Simulation summary

* titanium chromium silicide (TiCrSi) (space group P-62m, #189): DFT (r2SCAN) total magnetic moment per atom 0.4 Bohr magnetons per atom
* strontium manganese carbide (SrMn2C2) (space group I4/mmm, #139): DFT (r2SCAN) total magnetic moment per atom 0.0 Bohr magnetons per atom
* Hf-Mn-Al compound Hf5Mn4Al (space group P4/mmm, #123): DFT (r2SCAN) total magnetic moment per atom 0.0 Bohr magnetons per atom
* Co-Pt compound Co3Pt13 (space group Amm2, #38): DFT (r2SCAN) total magnetic moment per atom 0.7 Bohr magnetons per atom
* manganese platinum bromide (Mn2PtBr8) (space group C2/m, #12): r2SCAN+U+rVV10 total magnetic moment per atom 0.0 Bohr magnetons per atom
* Ba2NiFe10Sn2O22 (space group P-3m1, #164): r2SCAN+U total magnetic moment per atom 0.3 Bohr magnetons per atom
* RbCrF6 (space group R-3): r2SCAN+U total magnetic moment per atom 0.1 Bohr magnetons per atom
* Ti-Fe-Zn compound Ti3Fe4Zn (space group P4/mmm, #123): DFT (r2SCAN) total magnetic moment per atom 0.6 Bohr magnetons per atom
* nickel selenide (Ni2Se3) (space group R-3c, #167): DFT (r2SCAN) total magnetic moment per atom 0.0 Bohr magnetons per atom
* vanadium tungsten manganese boride (VW2Mn5B2) (space group P4/mbm, #127): DFT (r2SCAN) total magnetic moment per atom 0.3 Bohr magnetons per atom
* Zr-Cr-Al compound ZrCrAl (space group Imma, #74): DFT (r2SCAN) total magnetic moment per atom 0.3 Bohr magnetons per atom
* calcium magnesium zinc nitride (Ca2MgZnN) (space group P4/mmm, #123): DFT (r2SCAN) total magnetic moment per atom 0.0 Bohr magnetons per atom
* Sc-Fe-Pt compound Sc2FePt (space group P4/mmm, #123): DFT (r2SCAN) total magnetic moment per atom 0.3 Bohr magnetons per atom
* Y4SnGeN (space group Cmcm): DFT (r2SCAN) total magnetic moment per atom 0.1 Bohr magnetons per atom
* cesium copper bromide (Cs3CuBr5) (space group I422, #97): r2SCAN+U+rVV10 total magnetic moment per atom 0.1 Bohr magnetons per atom
* Cs2Hg2MnCl4 (space group I4/mmm): r2SCAN+rVV10 total magnetic moment per atom 0.0 Bohr magnetons per atom